Simulation summary

r2SCAN+rVV10 predicts that Y<sub>3</sub>SbO<sub>7</sub> (space group P2<sub>1</sub>/c) has a volume per atom of 13.2 Å3/atom.
DFT-r2SCAN gives the Mo<sub>2</sub>Re<sub>2</sub>H<sub>3</sub> (021) surface (space group Pbam) a work function of 4.50 eV.
DFT-r2SCAN gives the BiSbCl<sub>8</sub> (001) surface (space group Pnma) a surface formation energy of 0.03 J m-2.
DFT-r2SCAN predicts that Sr<sub>3</sub>RhO<sub>5</sub> (space group Pnnm) has a volume per atom of 14.5 Å3/atom.